First-principles data

PET-OMat-S (machine-learned potential) gives Sc4Al3N7 (R3m, No. 160) a Voigt–Reuss–Hill shear modulus of 145.7 GPa, an isotropic Young's modulus in the Voigt–Reuss–Hill (VRH) scheme of 356.0 GPa, a C11 of 429.6 GPa, a C12 of 124.8 GPa, a C13 of 83.93 GPa and a C33 of 474.4 GPa.

DFT-PBEsol predicts that BaAs2 (C2/c, No. 15) has a Voigt–Reuss–Hill shear modulus of 19.86 GPa, an isotropic Young's modulus in the Voigt–Reuss–Hill (VRH) scheme of 52.28 GPa, a polycrystalline Poisson's ratio ν (Hill average) of 0.316, a speed of sound (longitudinal, polycrystalline) of 3.576 km/s, a speed of sound (shear waves, polycrystal) of 1.854 km/s and a Debye temperature Θ_D from the average sound velocity of 204.7 K.

MACE-MPA-0 (machine-learned potential) predicts that Sb3GaN4 (P3m1, No. 156) has a Voigt–Reuss–Hill shear modulus of 14.55 GPa, an isotropic Young's modulus in the Voigt–Reuss–Hill (VRH) scheme of 41.36 GPa, a C11 of 139.4 GPa, a C12 of 126.1 GPa, a C13 of 58.02 GPa and a C33 of 91.72 GPa.

PET-OMat-S (machine-learned potential) gives Sr3CaAg6In2 (Pm) a Voigt–Reuss–Hill shear modulus of 12.84 GPa, an isotropic Young's modulus in the Voigt–Reuss–Hill (VRH) scheme of 34.76 GPa, an ω_max(Γ) of the simulation cell of 144.8 cm⁻¹, an excess enthalpy over a mechanical mixture of Cm Sr2Ag3In and Cm Ca2Ag3In of 1.883 meV/atom, a polycrystalline Poisson's ratio ν (Hill average) of 0.353 and a speed of sound (longitudinal, polycrystalline) of 3.043 km/s.

DFT-HSE06 gives Mg4SO3 (Amm2) a Voigt–Reuss–Hill shear modulus of 22.29 GPa, an isotropic Young's modulus in the Voigt–Reuss–Hill (VRH) scheme of 61.83 GPa, an ω_max(Γ) of the simulation cell of 602.3 cm⁻¹, an excess enthalpy over a mechanical mixture of P42/mnm MgS and P42/mnm MgO of 125.5 meV/atom, a polycrystalline Poisson's ratio ν (Hill average) of 0.387 and a speed of sound (longitudinal, polycrystalline) of 6.936 km/s.

MACE-MPA-0 (machine-learned potential) predicts that RuCu4Al5 (P4/mmm, No. 123) has a Voigt–Reuss–Hill shear modulus of 54.14 GPa, an isotropic Young's modulus in the Voigt–Reuss–Hill (VRH) scheme of 143.4 GPa, a C11 of 181.1 GPa, a C12 of 111.4 GPa, a C13 of 113.8 GPa and a C33 of 182.7 GPa.

DFT-PBEsol predicts that Ba2LaAuO6 (Fm-3m, No. 225) has a Voigt–Reuss–Hill shear modulus of 53.59 GPa, an isotropic Young's modulus in the Voigt–Reuss–Hill (VRH) scheme of 141.7 GPa, a C11 of 269.9 GPa, a C12 of 63.80 GPa and a C44 of 33.48 GPa.

PET-OMat-S (machine-learned potential) predicts that CaY4Se7 (Cm, No. 8) has a Voigt–Reuss–Hill shear modulus of 26.22 GPa, an isotropic Young's modulus in the Voigt–Reuss–Hill (VRH) scheme of 68.29 GPa, a polycrystalline Poisson's ratio ν (Hill average) of 0.302, a speed of sound (longitudinal, polycrystalline) of 4.322 km/s, a speed of sound (shear waves, polycrystal) of 2.301 km/s and a Debye temperature Θ_D from the average sound velocity of 256.7 K.

PET-OMAD-S (machine-learned potential) gives In4Al2PBi5 (P3m1, No. 156) a Voigt–Reuss–Hill shear modulus of 14.53 GPa, an isotropic Young's modulus in the Voigt–Reuss–Hill (VRH) scheme of 38.78 GPa, a C11 of 54.95 GPa, a C12 of 31.74 GPa, a C13 of 26.06 GPa and a C33 of 76.13 GPa.

PET-OMAD-S (machine-learned potential) gives AgCu2Al (P-6m2, No. 187) a Voigt–Reuss–Hill shear modulus of 50.76 GPa, an isotropic Young's modulus in the Voigt–Reuss–Hill (VRH) scheme of 133.8 GPa, a C11 of 183.2 GPa, a C12 of 94.71 GPa, a C13 of 81.35 GPa and a C33 of 219.9 GPa.

SevenNet-0+D3(BJ) (machine-learned potential) gives SrCaCdAsP (Cmc21, No. 36) a Voigt–Reuss–Hill shear modulus of 21.65 GPa, an isotropic Young's modulus in the Voigt–Reuss–Hill (VRH) scheme of 56.48 GPa, an ω_max(Γ) of the simulation cell of 256.0 cm⁻¹, a polycrystalline Poisson's ratio ν (Hill average) of 0.305, a speed of sound (longitudinal, polycrystalline) of 4.095 km/s and a speed of sound (shear waves, polycrystal) of 2.170 km/s.

MACE-MPA-0 (machine-learned potential) predicts that Cs2B2ZrO6 (R-3m) has a Voigt–Reuss–Hill shear modulus of 23.15 GPa, an isotropic Young's modulus in the Voigt–Reuss–Hill (VRH) scheme of 57.03 GPa, a C11 of 155.3 GPa, a C12 of 39.87 GPa, a C13 of 13.95 GPa and a C33 of 19.48 GPa.

PET-OMat-S+D3(BJ) (machine-learned potential) gives ordered In0.2Ga0.8As (I-4m2, No. 119) a Voigt–Reuss–Hill shear modulus of 33.72 GPa, an isotropic Young's modulus in the Voigt–Reuss–Hill (VRH) scheme of 86.15 GPa, a C11 of 115.6 GPa, a C12 of 28.02 GPa, a C13 of 49.59 GPa and a C33 of 94.90 GPa.

PET-OMat-S (machine-learned potential) gives Nb5Mo3 (Pmm2, No. 25) a Voigt–Reuss–Hill shear modulus of 44.76 GPa, an isotropic Young's modulus in the Voigt–Reuss–Hill (VRH) scheme of 124.9 GPa, a polycrystalline Poisson's ratio ν (Hill average) of 0.395, a speed of sound (longitudinal, polycrystalline) of 5.342 km/s, a speed of sound (shear waves, polycrystal) of 2.224 km/s and a Debye temperature Θ_D from the average sound velocity of 289.8 K.

PET-OMAD-S (machine-learned potential) gives HfTi5In2 (Cmmm) a Voigt–Reuss–Hill shear modulus of 51.44 GPa, an isotropic Young's modulus in the Voigt–Reuss–Hill (VRH) scheme of 132.9 GPa, an ω_max(Γ) of the simulation cell of 240.4 cm⁻¹, an excess enthalpy over a mechanical mixture of I4/mmm Ti3In and I4/mmm Hf3In of 25.84 meV/atom, a polycrystalline Poisson's ratio ν (Hill average) of 0.292 and a speed of sound (longitudinal, polycrystalline) of 4.856 km/s.

PET-MAD-S 1.6 (machine-learned potential) gives InGa3PSbAs2 (Pmm2) a Voigt–Reuss–Hill shear modulus of 35.23 GPa, an isotropic Young's modulus in the Voigt–Reuss–Hill (VRH) scheme of 88.31 GPa, an ω_max(Γ) of the simulation cell of 342.6 cm⁻¹, an excess enthalpy over a mechanical mixture of Pmm2 InGa3PAs3 and Pmm2 InGa3PSb3 of -0.221 meV/atom, a polycrystalline Poisson's ratio ν (Hill average) of 0.253 and a Vickers hardness H_V from an empirical formula of 5.320 GPa.